First-principles data

Crystal  Symmetry  Case  Method  Remark  Result
free-standing wurtzite (P6_3mc) AlN(11-20) slab with 10 cation layers  -  each surface carrying 3 added H2O per 27 Å²  r2SCAN+rVV10  not checked against measurements  mean cation–O bond length for 3-coordinate O at the surface 1.82 Å; average q_Bader of surface O bound to 3 cations -1.69 e
the aqueous cleavage of the Si-C bond of Si(CH2SiH3)(OH)2-CH2SiH3 (a cluster model of SiC or SiCO) by water (helped by H2PO4⁻)  -  3 further explicit waters, etchant at 1 mol/L, dissociative path  LC-ωPBE-D3(BJ)/SMD//B3LYP-D4  this method missed its lab check; no saddle was found, so a constrained structure stands in for it  ΔG(TS2) vs. separated reactants (Si–O formation, 3 H transfers, 25 °C) 118.4 kJ/mol
reaction Al(acac)(CH3)* → Al(acac)* + CH3* on Ru(0001)  -  acac: acetylacetonate  r2SCAN+rVV10//rev-vdW-DF2  the same calculation in rev-vdW-DF2 missed its lab check  energy barrier for the surface reaction from the adsorbed initial state 0.90 eV
near-surface diffusion of atomic O into the Nb(110) slab  -  1.6 O/nm², most stable site at depth ≤ 2.15 Å → most stable site at 2.15–4.3 Å depth  RPBE on rescaled rev-vdW-DF2 geometries  -  overall energy barrier without zero-point correction 0.79 eV
H_i in amorphous InGaZnO4 generated with a cooling rate of 3 K/ps  -  -  HSE06  a learned potential made the glass; not checked against measurements; the RPA puts such levels lower in energy; some of its traps are shallow in r2SCAN, and may ionise in a larger cell  standard deviation of the (+1/-1) charge transition level over sites 0.18 eV; σ[ε(+1/-1)] over sites, any downhill hops included for each charge state 0.18 eV
an isolated pair of neutral In and Ta atoms  -  lowest electronic state found, spin-unrestricted  scalar-relativistic PBE0  unlike r2SCAN's  2M_S at R = 2.4 Å 4
Si  Fd-3m  cleavage through a sheet of Ge on Si sites in the (111) plane, 1.95 Ge per nm² or 1 per 4 primitive cells of the plane, neutral cell, cut between atomic planes 2.36 Å apart  r²SCAN  -  rigid decohesion energy at an opening of 2.2 Å 3.003 J/m2; energy per unit area to pull the two halves far apart without relaxation 3.143 J/m2
the reaction OH* → H* + O* on Mo(110) precovered with 10.7 O per nm²  -  1.12 nm² cell  optB88-vdW//rev-vdW-DF2  the same calculation in rev-vdW-DF2 missed its lab check on clean surfaces' barriers; the layer has a lower arrangement that the search missed  energy barrier for the surface reaction from the adsorbed initial state 1.28 eV; change in transition-state energy from the clean surface, with both energies relative to the gas 0.71 eV